Calculations on a Ga atom (bonded to 4 O; to 5 O without the defect; 3.47 Å from the defect) at an O vacancy holding one H (charge -1; as H on metal; the missing O was bonded to 3 In and 1 Zn; nearest metals In at 2.1 Å, In at 2.1 Å, In at 2.4 Å, Zn at 2.4 Å and Zn at 3.0 Å) in amorphous InGaZnO$_{4}$ (a-InGaZnO$_{4}$) with HSE06 on r2SCAN geometries (remark: such values missed their lab check; a learned potential made the glass; it may ionize in a larger cell; metals trap two of the electrons, and in HSE06 such forms are almost never as stable as charge +1) yield a ⁷¹Ga quadrupole coupling constant (C_Q) of -25.3 MHz.
Calculations on a Ga atom (bonded to 5 O at 1.83 to 2.18 Å) in a-InGaZnO (In:Ga:Zn = 1:4:1) (sample 5, generated by quenching, no defect introduced) with r2SCAN with semicore states (remark: such values missed their lab check; a learned potential made the glass) yield a ⁷¹Ga quadrupole coupling constant (C_Q) of 20.6 MHz.
Calculations on a Ga atom (bonded to 5 O; to 4 O without the defect; 2.69 Å from the defect) at interstitial H (charge -1; as a hydroxyl; nearest metals Ga at 2.3 Å, Ga at 2.5 Å, Ga at 2.6 Å, Ga at 2.7 Å and Ga at 2.7 Å) in amorphous In-Ga oxide (In:Ga = 1:5) with HSE06 on r2SCAN geometries (remark: such values missed their lab check; a learned potential made the glass; metals trap two of the electrons, and in HSE06 such forms are almost never as stable as charge +1; includes a lasting rearrangement of the glass) yield a ⁷¹Ga quadrupole coupling constant (C_Q) of -24.5 MHz.
Calculations on a Ga atom (bonded to 5 O; 3.68 Å from the defect) at an O vacancy holding one H (charge +1; as H on metal; the missing O was bonded to 1 In and 2 Ga; nearest metals Ga at 1.9 Å, In at 2.3 Å, Ga at 2.5 Å, Ga at 2.8 Å and Ga at 3.5 Å) in amorphous In-Ga oxide (In:Ga = 1:2) with HSE06 on r2SCAN geometries (remark: such values missed their lab check; a learned potential made the glass; the sign means little, as η is near 1) yield a ⁷¹Ga quadrupole coupling constant (C_Q) of -23.5 MHz.